DFT results

## amorphous SiO$_{2}$ surface with an OH density of 4.1 nm⁻², etch step (*O)2SiF(OH) + HF(g) + HF(g) → (*O)2SiF2 + HF(g) + H2O(g) (HF replacing OH, with a second HF as the proton's relay), reactant-state bonds at one Si centre: r(Si–F) = 1.59 Å, r(Si–O) = 1.59/1.61/1.63 Å, cell area = 1.45 nm²
ωB97M-V//r2SCAN+rVV10 with a CCSD(T) cluster correction results
remark: r2SCAN+rVV10 missed its lab check on barriers; one patch of a glass that a learned potential made; one site of one small amorphous model; the reference surface relaxed to a lower form; the surface is metastable, as it has a lower form
energy barrier from the adsorbed state: 0.86 eV
transition-state energy vs. reactants at infinite separation: -0.08 eV
E$_{a}$,rev (from the adsorbed products): 1.07 eV
overall activation energy with desorption included, taken as the largest climb from any state to a later one: 0.89 eV

## Si(111) with a monolayer of H (one on each outermost Si atom), etch step (*Si)3Si• + CF4(g) → (*Si)3SiF + CF3(g) (the dangling bond taking F from CF4), computational cell spanning 1.15 nm² in the surface plane
rev-vdW-DF2//r2SCAN+rVV10 results
remark: r2SCAN+rVV10 missed its lab check on barriers; semilocal DFT tends to lower or remove radicals' barriers
activation energy E$_{a}$ with respect to the adsorbed reactant state: 1.03 eV
relative TS energy (separated reactants = 0): 0.90 eV
reverse barrier height measured from the adsorbed product state: 1.32 eV
effective barrier (largest energy rise from an earlier to a later state along the pathway, including desorption): 1.03 eV